Task: estimate the DFT-HSE06 result for BaBiO₃ (R3, rhombohedral).
Answer: calculated smallest direct gap 2.85 eV